Computed values

Compound  Space group  System  Functional  Volume [Å³ per atom]
Ta3Nb4  R3m  -  PBEsol  17.6
Ag2 Li1 Sb1 Te4  #121  -  HSEsol  32.1
strontium pyroantimonate  #63  -  MACE-MPA-0+D3(BJ) (machine-learned potential)  14.4
Al1 B2 N3  #36  -  PET-OMAD-S (machine-learned potential)  7.2
Mo3WS8  Imm2  -  r²SCAN+D3(BJ)  17.9
Cd4 Hg2 S1 Se1 Te4  #21  +1% biaxial strain in the (001) plane  PBEsol  31.8
V7 W5  #65  -  PET-OMat-S (machine-learned potential)  14.6
Co3 Mn1 Pt2  #12  -0.75% uniaxial strain along [010]  PBEsol  12.4
CaNi2As2  P4/nmm  -  r2SCAN  16.2
Ga1 Y1 Zn1  #44  -  PBEsol  19.3
As4 Ga1 In5 P2  #99  at 4.5 GPa  r2SCAN  20.6
In3 Pt7  #12  at 10 GPa  PET-OMat-S (machine-learned potential)  16.1